Simulation summary

Calculations on Ge3Si in Pmma with SevenNet-l3i5 (machine-learned potential) yield a lowest q = 0 optical phonon frequency ν_opt (minus sign if imaginary) of 65.57 cm-1.
With rigid-ion Morse (force field), we obtain for SrCa2O3 in P-3m1 a lowest q = 0 optical phonon frequency ν_opt (minus sign if imaginary) of 133.9 cm-1.
With r2SCAN, we obtain for Tl3TeBr in C2/m (-1.5% (100) biaxial strain) a calculated VBM–CBM gap of 0.75 eV.
With r2SCAN+D3(BJ), we obtain for GeSi2C2Sn in P3m1 a density of states N(E) averaged over approximately EF ± 0.2 eV of 0.122 states/eV per atom.
Calculations on LiTiRhPb in F-43m (+1% uniaxial deformation along [001]) with MS-B86bl yield a cell volume per atom of 16.2 Å³ per atom.
Calculations on CsAuS in Cmcm with PET-OMAD-S (machine-learned potential) yield a cell volume per atom of 32.4 Å³ per atom.
With HSE06, we obtain for CoWN2 in P63mc (remark: not the ground state) a cell volume per atom of 10.4 Å³ per atom.
With PBEsol, we obtain for NaBiSn2O6 in R3 a bulk elastic modulus of 126 GPa.